compound, space group, method, result
Au2O3, Fdd2, r2SCAN, electron effective mass along a 0.87 m0; electron effective mass along the c axis 1.0 m0; electron effective mass along [010] 1.3 m0
C8H8BiCl3N4, P-1, r²SCAN+rVV10, me* along [101] 2.4 m0; effective electron mass at 2° to the b* axis 47 m0
Nb2SiS10, P21212, r²SCAN+rVV10, electron effective mass along a 6.6 m0; electron effective mass along [010] 6.9 m0; electron effective mass along the c axis 33 m0
PbFe2I8, C2/m, r²SCAN+U+rVV10, electron effective mass along [010] 3.5 m0; effective mass of electrons at an angle of 19° to the crystallographic c axis 24 m0; me* (19° from a*) 40 m0